[DFT-PBE] orthorhombic Pt₃Cd₃Pb₂ (Pmm2, orthorhombic), fixed Pt₃Cd₃Sn₂ cell (remark: doubtful): mean density of states in a window of roughly ±0.2 eV centred on EF = 0.390 states/eV per atom
[vdW-DF2] tetragonal TlAsGe₂N₄ (I-4, tetragonal): mean density of states in a window of roughly ±0.2 eV centred on EF = 0.692 states/eV per atom
[DFT-PBE] tetragonal PbSnO₂Te (I4mm, tetragonal): mean density of states in a window of roughly ±0.2 eV centred on EF = 0.328 states/eV per atom
[DFT-PBE] trigonal ordered W₀.₂₅Mo₀.₇₅N (P-3m1, trigonal), biaxially strained by -2% in the (0001) plane: mean density of states in a window of roughly ±0.2 eV centred on EF = 0.375 states/eV per atom, strain-induced change in total energy = 18.44 meV per atom, ⟨σ∥⟩ (tension positive) = -15.27 GPa
[DFT-PBEsol] tetragonal NiCuAl (I4mm, tetragonal), biaxially strained by +1% in the (100) plane: mean density of states in a window of roughly ±0.2 eV centred on EF = 0.449 states/eV per atom, avg. Fermi velocity vF = 6.391 10⁵ m/s, strain-induced change in total energy = -0.041 meV per atom
[DFT-PBEsol] monoclinic Sb₄Bi₃Cl₃ (C2/m, monoclinic): mean density of states in a window of roughly ±0.2 eV centred on EF = 0.353 states/eV per atom
[DFT-PBE] hexagonal ZrMoN₂ (P-6m2, hexagonal), -0.5% axial strain in the [1-100] direction: mean density of states in a window of roughly ±0.2 eV centred on EF = 0.492 states/eV per atom, avg. Fermi velocity vF = 2.556 10⁵ m/s, strain-induced change in total energy = 0.238 meV per atom, σ_uniaxial (tensile > 0) = -1.642 GPa
[DFT-PBEsol] PVTe4 (Cmmm), at 0.5 GPa: mean density of states in a window of roughly ±0.2 eV centred on EF = 0.860 states/eV per atom, spin polarisation near the Fermi level = 37.46 %, highest spin moment of any atom = 1.300 μB
[DFT-PBE] hexagonal WReSe₄ (P-6m2, hexagonal): mean density of states in a window of roughly ±0.2 eV centred on EF = 0.554 states/eV per atom
[DFT-PBE] InGaNAs (Pm), -1% uniaxial strain along [010]: mean density of states in a window of roughly ±0.2 eV centred on EF = 0.115 states/eV per atom
[DFT-r2SCAN] tetragonal ZrVC₂ (P4/mmm, tetragonal): mean density of states in a window of roughly ±0.2 eV centred on EF = 0.457 states/eV per atom, avg. Fermi velocity vF = 4.255 10⁵ m/s
[DFT (LDA)] tetragonal MoPdGe (P4/nmm, tetragonal): mean density of states in a window of roughly ±0.2 eV centred on EF = 0.670 states/eV per atom